HSE06 gives the strontium scandium aluminum telluride Sr₂ScAlTe₅ (Cmc2₁, #36) a calculated band gap of 1.67 eV.